Task: estimate the r²SCAN+rVV10 result for C6H10O (P212121).
Answer: electron m* (∥ b) 3.6 m₀, effective mass of electrons along the crystallographic c axis 16 m₀ and electron effective mass along a 32 m₀

Task: estimate the r²SCAN result for tetragonal CdMgCaF6 (P42nm).
Answer: in-plane electron effective mass m*ab 0.61 m₀ and effective mass of electrons along the crystallographic c axis 0.59 m₀

Task: estimate the r²SCAN+rVV10 result for monoclinic Mg(ClO4)2·4H2O (C2/m).
Answer: electron m* (∥ b) 0.52 m₀, effective mass of electrons along the ab-plane normal 0.60 m₀ and electron effective mass along a 0.62 m₀

Task: estimate the r²SCAN result for Ag7AlF12 (P-1).
Answer: effective mass of electrons at an angle of 2° to the crystallographic a axis 1.7 m₀ and effective electron mass at 6° to the b* axis 5.8 m₀